First-principles data

crystal & symmetry & method & calculated largest Eg near the Fermi energy [eV] & calculated HOMO-LUMO gap [eV] \\
\hline
ScInN2 & P4/mmm & DFT (LDA) & 0.573 & 0.573 \\